Computed values

PBE0-D3(BJ)//ωB97X-D3(BJ) predicts that the gas-phase reaction e + Mo(CO)4(N2) → N2⁺ + Mo(CO)4 + 2e (remark: not checked against measurements) has a minimum energy thermochemically required for the reaction at 0 K of 16.61 eV.

r2SCAN gives the Σ3 (111)[1-10] symmetric tilt grain boundary in diamond-cubic Ge (remark: from thin grains and few k-points, so it can be tenths of an eV off) a highest occupied level minus bulk valence band maximum of 0.04 eV and an E_LUL − E_CBM,bulk of 0.02 eV.

r²SCAN+rVV10 gives a Pca2_1 ZrO2 (011) slab in vacuum (8 cation layers) (P ∥ c, 2 H2O(ads) per face and 1 H⁺ transferred (+ face → − face) per 38 Å² cell) (remark: not checked against measurements; sensitive to the arrangement of H) a difference in vacuum energy level, positively poled face minus negatively poled face of 1.12 eV.

PBEsol predicts that (In, F) co-substituted perovskite SrTiO3 (1 In on Ti sites and 1 F on O sites per 4 formula units) (lowest-energy config. found, stress = 0, SG P1, pseudocubic a ≤ b ≤ c) (remark: the same calculation in r2SCAN+rVV10 missed its lab check; the cell is polar, so this may be a frozen ferroelectric's response; omits the quantum motion that keeps real SrTiO3 non-polar) has a frequency of the a-polarised soft phonon of 94 1/cm, a b-axis soft-mode frequency of 60 1/cm, a frequency of the soft mode polarized along c of 112 1/cm, an a-axis soft-mode contribution normalized to the a-axis ionic dielectric constant of 0.19, a fraction of the b-axis ionic permittivity due to the soft mode of 0.11 and a ratio of the soft-mode dielectric strength to the ionic permittivity along c of 0.10.

HSE06 gives V_Si near the fully strained Si0.5Ge0.5/Si(001) heterointerface (2.1 angstroms inside the Si0.5Ge0.5 from interface 1, at a site with 2 Ge and 2 Si bonds) (remark: one site in one model; this method missed its lab check) a one third of the trace of the 29Si hyperfine tensor A, atom with the most spin, charge state -1 of -395.9 MHz.

r²SCAN with HSE06 band edges predicts that an interstitial Zn atom in YAG (yttrium aluminum garnet) (remark: a lower state may be missing; a charge may not be stable; such peaks were too low in GaN) has a peak photon energy emitted if hole capture by the +1 charge state is radiative of 3.73 eV.

transition-state theory on ωB97M-V//r²SCAN+rVV10 gives the reaction [C7H17NO2Si]H* + Hf(NMe2)4 → [C7H17NO2Si]Hf(NMe2)3* + HNMe2 (Hf(NMe2)4 = tetrakis(dimethylamido)hafnium) at a full inhibitor layer of (3-aminopropyl)triethoxysilane (bound by APTES + H* → SiC7H18NO2* + C2H6O; 1.4 per nm²), less one molecule per cell, on amorphous SiO2 film surface with an areal OH density of 4.1/nm² (A = 1.45 nm², P = 10 Pa) (remark: not checked against measurements; one patch of a glass that a learned potential made; other bonds change too; the slab has a lower form; with estimated vibrations) a lg(r_net / s⁻¹) per site, competing pathways excluded, T = 150 °C of -2.4, a lg(r_net / s⁻¹) per site, competing pathways excluded, T = 250 °C of -2.9 and a lg(r_net / s⁻¹) per site, competing pathways excluded, T = 350 °C of -3.3.

r²SCAN with HSE06 band edges gives substitutional B on the Hf site in hafnium orthosilicate (HfSiO4) (space group I4_1/amd, No. 141) (remark: the host's gap may be too narrow; the carriers probably lie mostly on the host's atoms; this method missed its lab check) a transition level ε(+2/+3) measured from the VBM of 0.55 eV and a transition level ε(+2/+3) measured down from the CBM of 6.70 eV.

ωB97M(2)//PBE0-D3(BJ) gives the gas-phase reaction Si(CH3)3(N(C(CH3)(NCH(CH3)2))(CH(CH3)2)) → Si(CH3)3(NHCH(CH3)2) + CH3CH(CH3)NCCH2 (remark: not checked against measurements) an enthalpy change for the reaction at 298 K of 121.8 kJ/mol.

PW6B95-D3(BJ)//ωB97X-D3(BJ) predicts that the reactant complex of the gas-phase insertion MoO2Br2 + SiF2 → MoO2(SiBrF2)Br (singlet) (remark: not checked against measurements) has a ΔH(298 K) relative to separated reactants of -32.3 kJ/mol.

PBEsol at r²SCAN's lattice predicts that substitutional Mg on the Al site adjacent to substitutional N on the O site in rhombohedral perovskite LAO (C1-symmetric defect with net charge +3) (remark: the defect has a further local mode, which wasn't calculated) has an average N–O bond length over 2 bonds to the defect N of 1.358 Å.

r²SCAN-D4/SMD//B3LYP-D4 predicts that the aqueous cleavage of the Si-F bond of Si(OSiH3)3-F (a cluster model of fluorinated SiO2) by water (helped by H3PO4) (3 further explicit waters, etchant at 1 mol/L, associative path) (remark: this method missed its lab check; in ωB97M-V/SMD it lies below a neighboring minimum, so is no barrier from that side) has a ΔG(separated reactants → TS2) at 25 °C (H transfer) of 44.0 kJ/mol.

r²SCAN+rVV10 predicts that the reaction O-H* + MoO2Cl2 → O-MoO2Cl* + HCl (first ligand exchange) on Si0.5Ge0.5(100), with OH on each dimer's Si and H on its Ge, on alternate sides of the row (1.22 nm² cell) (remark: one random arrangement of the alloy) has a change in activation energy on including ZPE, with the adsorbed state as the initial state of -0.15 eV, a zero-point energy correction to the transition-state energy relative to the separated reactants of -0.11 eV, a ΔE_ZPE of adsorption, prior to reaction of 0.03 eV and a zero-point correction to ΔE_rxn, from the separated reactants to the separated products of -0.11 eV.

r²SCAN molecular dynamics gives one impact of a neutral 15 eV Ar atom on pristine Si(100) in the p(2×2) asymmetric-dimer structure (incident along the normal, aimed at a point 0.1 Å from the middle of the widest gap between the top atoms, on a line that passes 2.00 Å from Si 1.4 Å below the top and 0.10 Å from Si 2.7 Å below the top, slab at 0 K) (remark: not checked against measurements; one trajectory, not a mean) an Ar kinetic energy after reflection of 0.47 eV, a ratio of outgoing to incoming kinetic energy for scattered argon of 3.1 %, a polar exit angle θf of scattered Ar, measured from the normal of 11 ° and an angle through which the reflected Ar projectile is deflected from its original direction of 169 °.

LDA predicts that perovskite BaSnO3 (stress-free, space group I4/mcm, pseudocubic axes a ≤ b ≤ c) (remark: not checked against measurements; its symmetry isn't settled) has a mean interoctahedral B–X–B bond angle of 176.6 °.

optB86b-vdW on r²SCAN geometries predicts that Ag dissolved in tantalum disilicide (TaSi2) (space group P6_222, No. 180) (rich limits from the elemental reference phases or the onset of spontaneous vacancy formation, neglecting secondary compound phases) (remark: not checked against measurements) has a Ta-rich equilibrium activation enthalpy of interstitial diffusion, with its most stable site as the zero of energy of 4.97 eV and a Si-rich equilibrium activation enthalpy of interstitial diffusion, with its most stable site as the zero of energy of 4.29 eV.

r2SCAN gives an In atom (bonded to 6 O; 3.81 Å from the defect) at an O vacancy holding two H (charge 0; as two H on metals; the missing O was bonded to 1 In, 1 Ga and 2 Zn; nearest metals Ga at 1.9 Å, Zn at 2.2 Å, In at 2.4 Å, Zn at 2.5 Å and Ga at 3.5 Å) in amorphous InGaZnO4 generated with a cooling rate of 3 K/ps (remark: not checked against measurements; a learned potential made the glass; with the core hole its sign may differ) an initial-state In 1s core-level shift (CLS) from the mean In binding energy in the defect-free film of -0.18 eV and an initial-state ΔBE(In 1s) vs. the same atom without the defect of -0.43 eV.

LAK ΔSCF on r²SCAN geometries predicts that an O atom (of a hydroxyl; neighbours Ga at 1.89 Å (which has 4 O), In at 2.28 Å (6 O); H at 0.971 Å; 0.97 Å from the defect) at an O vacancy holding two H (charge +2; as one H on metal and a hydroxyl; the missing O was bonded to 1 In and 2 Ga; nearest metals Ga at 1.8 Å, Ga at 1.9 Å, In at 2.4 Å, Ga at 3.4 Å and In at 3.8 Å) in amorphous oxide of In and Ga in the atomic ratio 1:1 (remark: a learned potential made the glass; without the cell's charged background, about 0.2 eV higher per unit of positive charge) has an oxygen 1s core-level binding energy minus its mean value in the film without defects of 1.54 eV.

r²SCAN+rVV10//rev-vdW-DF2 predicts that the splitting of Ru(CH3)Cl3* into RuCl3* and CH3* on the RuAl(100) surface with aluminum as the outermost layer (remark: the same calculation in rev-vdW-DF2 missed its lab check; further bonds break past the saddle) has an activation barrier relative to the adsorbed reactant of 1.34 eV.

RPBE//rev-vdW-DF2 predicts that the fragmentation Ta(NH2)F(a) → TaF(a) + NH2(a) on (10-11)-oriented ε-TaN with nitrogen termination has an activation barrier relative to the adsorbed reactant of 0.66 eV.

r2SCAN predicts that Cl at a vacancy trap on the Sc sublattice of scandium trialuminide (Al3Sc) (space group Pm-3m, No. 221) (remark: not checked against measurements) has a log₁₀(N_vac/N_host) for a trapped Cl fraction of 0.5 at T = 100 °C of -33.9, a log₁₀(N_vac/N_host) for a trapped Cl fraction of 0.5 at T = 400 °C of -18.6 and a log₁₀(N_vac/N_host) for a trapped Cl fraction of 0.5 at T = 800 °C of -11.5.

rev-vdW-DF2 gives CHC adsorbed on Ru(0001) precovered with 3.9 CN per nm² (1.02 nm² cell) a Bader charge on the adsorbate (net) of -0.67 e, a Δφ on adsorption of -0.20 eV and a highest harmonic wavenumber of the adsorbate of 3060 1/cm.

ωB97X-D3(BJ) gives the product complex of the vapor-phase ligand redistribution RhCl3 + Al(C2H5)3 → Rh(C2H5)Cl2 + Al(C2H5)2Cl (spin singlet) a separation of the aluminum and chlorine atoms between which the reaction forms a bond of 2.14 Å and a Mayer bond order of the Al–Cl bond formed in the reaction of 0.96.

harmonic transition-state theory on rev-vdW-DF2 gives *CH2C(O)CHNCH → *CH2C(O)CHNC + *H over Cu(111) (remark: this method missed its lab check on barriers) a log10 k_fwd (s⁻¹) at 200 °C of 4.4, a log10 k_fwd (s⁻¹) at 300 °C of 5.9, a log10 k_fwd (s⁻¹) at 400 °C of 7.0 and a log10 kb (s⁻¹ per site, unit coverages) at 300 °C of 6.1.